triclinic InFeCl₆ (space group P1̄); PBEsol; θD from elastic constants 286.8 K